a free pair of neutral niobium and hafnium atoms (most stable electronic state found within the spin-unrestricted approach) was studied in scalar-relativistic PBE0 (remark: unlike r2SCAN's), where its net number of unpaired spins (1.8 Å apart) equals 3. the substitution step from [Hf(OH)4(H2O)2] + C2H5NO2 to [Hf(C2H4NO2)(OH)3(H2O)2] + H2O in water (ligand, in any protonation state: acetohydroxamate) was studied in ωB97M-V/SMD//B3LYP-D4 with no outer waters (remark: not checked against measurements, and ωB97M-V/SMD's mean absolute error on binding constants is 8.1 log units), where its log10 of the equilibrium constant at 25 °C equals 6.1 and its standard Gibbs energy of reaction at 25 °C equals -35.0 kJ/mol. Within ωB97M-V//ωB97X-D3(BJ), dissociative ionization of gas-phase SOBr2 by electron impact to give SBr2⁺ + O + 2e⁻ (remark: not checked against measurements) is found to have a thermochemical threshold energy at 0 K of 13.29 eV. Within DFT-HSE06, interstitial B in AlSb (F-43m) (remark: a lower state may be missing; the guest may have taken a host atom's site; a further charge may be stable; this method missed its lab check) is found to have a highest stable charge of 1 e. Within DD-PBE0 on HSE06 geometries, V_{Ga}-O_{As} in zinc-blende gallium arsenide (#216) (charge 0, spin 1, about Cs symmetry, nucleus: Ga with 4 As at 2.44 to 2.47 Å, 2.44 Å from the atom with the most spin, mean of 2 alike) (remark: the isotropic part lacks core polarization) is found to have an isotropic ⁶⁹Ga hyperfine coupling a of -16.6 MHz and an axial ⁶⁹Ga hyperfine coupling b (A∥ = a + 2b) of 1.52 MHz. BaAg5 (#191) (crystal structure from r2SCAN) was studied in r2SCAN+SOC + Boltzmann transport with a constant mean free path (remark: not checked against measurements), where its transverse orbital magnetoresistance Δρ/ρ (averaged over three axes, with field times mean free path at 100 T nm) equals 3.7 %, its transverse orbital magnetoresistance Δρ/ρ (averaged over three axes, with field times mean free path at 1000 T nm) equals 73 %, its longitudinal orbital magnetoresistance Δρ/ρ (averaged over three axes, with field times mean free path at 100 T nm) equals 1.9 % and its longitudinal orbital magnetoresistance Δρ/ρ (averaged over three axes, with field times mean free path at 1000 T nm) equals 32 %. the cleavage of the Si–O bond by aqueous HF2⁻ in the Si(OH)F2-OSiH3 cluster model of SiO2 (associative attack at 1 molar etchant, with 4 more water molecules included explicitly) was studied in LC-ωPBE-D3(BJ)/SMD//B3LYP-D4 (remark: this method missed its lab check), where its Gibbs energy of the fourth transition state relative to the separated reactants (Si-O breaks, 25 °C) equals 14.3 kJ/mol and its Gibbs energy of the product complex relative to the separated reactants (25 °C) equals -9.7 kJ/mol. Within LDA on r2SCAN+rVV10 geometries, the short-circuited Pt/BaTiO3/Pt heterostructure (tetragonal P4mm film, all layers (001)-oriented) (16 cation-containing layers, TiO2/BaO lower/upper terminations, face-centred cubic Pt strained into registry with the film, atomically abrupt, monodomain, after spontaneous down-to-up polarization reversal) (remark: not checked against measurements; a band edge may be pinned at the Fermi level) is found to have an out-of-plane electric field in the film (negative if it opposes the polarization) of 1.7 MV/cm. Within transition-state theory on CCSD(T)//PBE0-D3(BJ), the gas-phase reaction InH2(OEt) → InH2(OH) + C2H4 (remark: not checked against measurements) is found to have a log10 of the high-pressure rate constant in s⁻¹ (200 °C) of -15.0, a log10 of the high-pressure rate constant in s⁻¹ (300 °C) of -10.0 and a log10 of the high-pressure rate constant in s⁻¹ (400 °C) of -6.5. The reaction GeH3* → GeH2* + H* (decomposition of an adsorbed fragment; the group's H moves to a surface Si atom that is three or more bonds from its site, and its Ge atom bonds to a surface Si atom that is two bonds from its site) at the two atoms of one dimer (Si-GeH3 and Si-H) on otherwise clean silicon (001)-2×1 surface with one carbon atom just beneath the site (in-plane supercell area 2.36 nm²) was studied in HSE06-D3(BJ)//r2SCAN+rVV10 (remark: not checked against measurements; other bonds change too), where its reaction energy equals -1.59 eV. Within ωB97M-V//ωB97X-D3(BJ), gaseous CH2OH (name: hydroxymethyl radical) is found to have a change in the cation's energy on relaxing from the neutral's geometry of -0.63 eV. the aqueous half-reaction [RuF3(OH)2(H2O)]⁻ + H⁺ + e⁻ ⇌ [RuF3(OH)(H2O)2]⁻ was studied in PBE0-D3(BJ)/SMD//B3LYP-D4 with 12 explicit outer waters (remark: the method's mean absolute error on like measurements is 0.19 V), where its standard reduction potential vs SHE equals 0.69 V. Within r2SCAN+rVV10, wurtzite BeO containing 8.33 at.% zinc relative to total cations (fully relaxed Be44Zn4O48 supercell, one special quasi-random structure) is found to have a volume per cation site of 14.37 Å³, a c/a ratio of 1.621 and a mean internal parameter u of 0.3781. V_{O}-N_{O} in alpha-alumina (q = +1) was studied in DFT-r2SCAN (remark: such values missed their lab check), where its initial-state O 1s binding-energy shift from the perfect crystal (one atom 3.4 Å from the defect's centre) equals 0.73 eV, its initial-state O 1s binding-energy shift from the perfect crystal (one atom 3.5 Å from the defect's centre) equals 0.77 eV, its initial-state O 1s binding-energy shift from the perfect crystal (one atom 3.6 Å from the defect's centre, the lower in value of 2 sorts there) equals 0.21 eV, its initial-state O 1s binding-energy shift from the perfect crystal (one atom 3.6 Å from the defect's centre, the higher in value of 2 sorts there) equals 0.62 eV, its initial-state O 1s binding-energy shift from the perfect crystal (one atom 4.0 Å from the defect's centre) equals 0.64 eV and its initial-state O 1s binding-energy shift from the perfect crystal (one atom 4.8 Å from the defect's centre) equals 0.66 eV. Within r2SCAN+rVV10//rev-vdW-DF2, the reaction 4/3 AlH3(N(CH3)3)(g) + IrCl(CO)3(g) → IrAl(s) + 1/3 AlCl3(g) + 4/3 N(CH3)3(g) + 3 CO(g) + 2 H2(g) (remark: this method missed its lab check, putting depositions too far uphill) is found to have an electronic reaction energy of -1.01 eV, a reaction free energy with each gas at 1 bar (200 °C) of -3.85 eV, a reaction free energy with each gas at 1 bar (300 °C) of -4.38 eV and a reaction free energy with each gas at 1 bar (400 °C) of -4.92 eV. Within r2SCAN-D4//ωB97X-D3(BJ), the gas-phase ion-pair formation e⁻ + (SiMe2OMe)2O → CH3OSi(CH3)OSi(CH3)2OCH3⁺ (rearranged) + CH3⁻ + e⁻ (parent molecule: 1,3-dimethoxytetramethyldisiloxane) (remark: not checked against measurements) is found to have a thermochemical threshold energy at 0 K of 8.75 eV. Within rev-vdW-DF2//r2SCAN+rVV10, Zr(NMe2)4 adsorbed on Ge(100)-(2×1), with one Cl on each dimer atom (molecularly adsorbed at 0.78 per nm²) (remark: not checked against measurements; the gap nearly closes, so it's sensitive to the cell and method; at best metastable, as a reacted form is lower in r2SCAN+rVV10) is found to have an adsorption energy (negative if bound) of -0.64 eV. An S atom (bonded to H and C, and to 2 Ru of the surface) of intact adsorbed MeSH on clean Ru(0001) (areal coverage of 0.99 per square nanometer) was studied in PBEsol ΔSCF on r2SCAN+rVV10 geometries (remark: not checked against measurements; at best metastable, as a reacted form is lower), where its core-level S 2p3/2 binding-energy shift (relative to S bonded to H and C in gaseous MeSH, after adding the adsorbate-free surface's work function) equals -0.21 eV. an adlayer of CH3O on Si-terminated tetragonal WSi2(112) (1.24 nm² cell) was studied in rev-vdW-DF2 (remark: the surface itself rearranges; may be far too high, as forms that rebuild the surface were set aside), where its work function (11.3 per nm²) equals 2.56 eV and its mean Bader charge per adsorbate (11.3 per nm²) equals -0.81 e. Within RPBE on rescaled r2SCAN geometries, the Ag_Cu–F_Cu defect pair in copper (Cu) (#225) (108-site supercell, pair separation 4.14 Å, lattice-site separation 4.37 Å, 2 common host neighbors) (remark: the same calculation in r2SCAN missed its lab check on indium's pairs in Cu and Ag) is found to have a binding energy (positive if they attract) of -0.002 eV. N on O's site in amorphous InGaZnO4 of low density (5.53 g/cm³) (at an O site originally bonded to Zn at 2.07 Å, In at 2.09 Å, In at 2.15 Å, Zn at 2.17 Å) was studied in DFT-HSE06 (remark: a learned potential made the glass; not checked against measurements, and a related check on crystals missed; a single hole may be bound too weakly; one site in one model), where its transition level below conduction band (+1/0) equals 1.27 eV, its transition level below conduction band (0/-1) equals 0.48 eV, its transition level above valence band (+1/0) equals 1.15 eV and its transition level above valence band (0/-1) equals 1.94 eV. gaseous ZnCl(Me-amd) (name: chloro(N,N'-dimethylacetamidinato)zinc) was studied in binary-encounter-Bethe (BEB) theory on Hartree-Fock orbitals with an ωB97M-V threshold (remark: not checked against measurements), where its total electron-impact ionization cross section at 70 eV equals 19.2 Å², its total electron-impact ionization cross section at 100 eV equals 19.0 Å², its total electron-impact ionization cross section at 200 eV equals 15.5 Å², its total electron-impact ionization cross section at 500 eV equals 9.47 Å² and its total electron-impact ionization cross section at 1000 eV equals 5.87 Å². single gallium atom on free-standing graphene with a four-atom vacancy centred on one C with its three neighbours, its 6 edge atoms each bonded to one H was studied in r2SCAN+rVV10 (remark: not checked against measurements), where its barrier to pass through the sheet from where it lands equals 1.56 eV. thermal (plasma-free) ALD of Mo on Mo(110), Mo(C6H6)2 + (CH3)3CNH2 chemistry (doses: 10 Pa for 2 s then 100 Pa for 10 s, with 5 s purges) was studied in a mean-field microkinetic model on r2SCAN+rVV10//rev-vdW-DF2 (worse than guessing on published processes) (remark: this model missed its lab check; the model has no sink for the precursor's carbon, so any that stays limits growth; no growth of Mo, with solid MoC favoured; that may be false, as this functional puts deposition too far uphill; the lack of growth may be false, as a ligand can't leave in the model), where its net Mo growth per cycle (100 °C) equals 0.00 atoms/nm².